First-principles data

C (Fd-3m), Ca on C's site, neutral by PBEsol (remark: rough, as its electronic state depends on the k-points) => nearest-neighbor Ca–C distance (2 C atoms) 1.84 Å, Ca–C distance (3rd to 4th nearest C atoms) 2.05 Å